Task: estimate the GGA-PBEsol result for PbLaScO4 [I4mm, tetragonal].
Answer: volume per atom 14.5 Å³/atom